Compound, Symmetry, Case, Method, Typical distance from Cl to the nearest Cl [Å], Typical distance from Cl to the nearest Si [Å], Typical distance from Cl to the nearest Ru [Å], Typical distance from Si to the nearest Si [Å], Typical distance from Si to the nearest Ru [Å], Typical distance from Ru to the nearest Ru [Å]
RuSi, No. 221, "random substitution of silicon by chlorine, Si-site fraction 12%, overall site fraction 6.1/100", DFT (PBEsol), 3.18, 2.85, 2.34, 2.88, 2.45, 2.87